Simulation summary

Within perturbation theory (r2SCAN), Th3P4-type Th₃Sb₄ (temperature: 600, bands: hse06, carriers: electrons, doping: 19) is found to have a clamped-ion permittivity ε_∞ used for AMSET transport calculations of 26.1.

monoclinic Cu₃Ta₇O₁₉ (space group C2) (temperature: 300) was studied in hybrid DFT (HSE06), where its κ_L,c (300 K, BTE, HSE06) equals 2.84 W/m·K.

tetragonal CuAlSi₂As₄ (space group I4̄) was studied in DD-r2SCANH with spin-orbit coupling, where its bandgap difference (lowest direct − fundamental, DD-r2SCANH) equals 0.00 eV.

Within DFT (r2SCAN), tetragonal Ba₂Ca₂Zn₃As₃F₅ (space group P4/nmm) is found to have a shear modulus G of 34 GPa and a Young's modulus E of 88 GPa.

Within r2SCAN, with independent particles, orthorhombic WNiB₂ (space group Pmma) is found to have an imaginary refractive index k of the film at 193 nm of 2.09, a real part of the film's complex refractive index at 193 nm of 2.20 and a layer thickness d (OD = 3, λ = 193 nm) of 50 nm.

triclinic HfV₃O₆ (space group P1) was studied in r2SCAN+U (remark: the magnetic order is undecided), where its magnetization M equals 0.00 Bohr magnetons per atom.

La3Ga5HfO14 (space group P321) (temperature: 300) was studied in Boltzmann equation in the hybrid HSE06, where its direction-averaged lattice thermal conductivity κ_lat at 300 K from the HSE06 phonon BTE equals 1.03 W/m·K, its HSE06-BTE phonon thermal conductivity at 300 K, minimised over all directions equals 0.94 W/m·K, its ratio of maximum to minimum directional lattice thermal conductivity at 300 K from the Boltzmann transport equation with HSE06 equals 1.27, its mean relative phonon linewidth at 300 K (HSE06) equals 6.4 % and its off-diagonal share of the lattice thermal conductivity at 300 K in an HSE06 BTE calculation equals 57.52 %.

orthorhombic ordered Rb₀.₇₅K₀.₂₅GaO₂ (space group P2₁2₁2₁) was studied in hybrid DFT (HSE06), where its calculated smallest direct gap equals 4.87 eV.

Within HSE06, on the structure from r2SCAN+U, of the electrons alone, at long wavelengths, monoclinic MnV₅O₁₂ (space group Pm) is found to have a refractive index of 2.830 and a n_max − n_min of 0.105.

Within PBEsol, with HSE06's band energies, zinc-blende Ge₀.₅Si₀.₅ is found to have a hole momentum relaxation time of 250 fs, a mobility of holes along the most favourable axis, computed using full matrix elements of 1400 cm²/Vs, a p-type Seebeck coefficient magnitude predicted by that model for 10¹⁸ carriers/cm³ of 340 μV/K, a valence-band DOS mass m*_DOS based on HSE06 band energies of 0.52 mₑ, an n-type weighted mobility μ_n(m_d*/m_0)^(3/2) of 1100 cm²/Vs and a weighted hole mobility μ(m*_DOS/m_e)^(3/2) of 510 cm²/Vs.

trigonal ScAlTeO₆ (space group P312) was studied in r2SCAN, at 300 K with vibrations, where its mean atomic volume at T = 300 K (r²SCAN, lattice vibrations included) equals 10.93 Å³/atom.

cubic Ru₄AlSi₃ (space group Im3̄m) was studied in DFT (r2SCAN), where its incompressibility equals 272 GPa.

Within vdW-DF-cx, monoclinic technetium ditelluride (space group C2/m) is found to have a volume of 24.1 Å³/atom.

Within DFT (r2SCAN), trigonal CoFe₃Al₈N₁₂ (space group P3m1) is found to have an E_form of -1.09 eV/atom.

rhombohedral Ge₂TeI₂ (space group R3̄m) was studied in r2SCAN+D4, where its shear modulus G equals 13 GPa and its Young's modulus E equals 33 GPa.

rock-salt CrN (space group Fm-3m) was studied in DFT (r2SCAN), where its calculated smallest direct gap equals 0.64 eV.